Simulation summary

crystal, symmetry, functional, remark, mixing enthalpy with respect to I4/mmm Pt₂CuGa and I4/mmm Pt₂AgGa [meV atom⁻¹]
Pt8Cu3AgGa4, Immm, SG4, doubtful: it includes the strain energy of another functional's geometry, 0.029